Simulation summary

fluorinated (-111) face of monoclinic-phase HfO2 carrying 18.3 fluorine atoms per square nanometer, surface Hf atom (bonded to 4 F and 4 O; 2.2 Å below the adsorbate-free surface's top heavy atom) beside intact adsorbed Mo(CO)6, surface coverage 0.76 nm⁻² by r²SCAN on r²SCAN+rVV10 geometries (remark: the surface is metastable, as it has a lower form; a bond of the surface opens) -> Bader charge of Hf (ground state) 2.73 e